First-principles data

PBE gives the (110) facet of zinc-blende GaN (9.5 Å film) an ionization potential (IP) of 5.7 eV. Experiment gives GaN (P63mc) an ionisation energy of 7.5 eV (p-type; sum of electron affinity and band gap).
PBE gives P-site Si (Si_P) (site 1 of 3) in a sheet of GeP (1 in 18) (remark: doubtful) an ionization potential (IP) of 5.7 eV.
optB88-vdW gives the (11-20) surface of Pb2TeS (space group R-3m) (8.7 Å film) an ionization potential (IP) of 4.7 eV.
PBEsol predicts that the (11-20) surface of ScAlCTe (space group R3m) (3.8 Å film) has an ionization potential (IP) of 5.1 eV.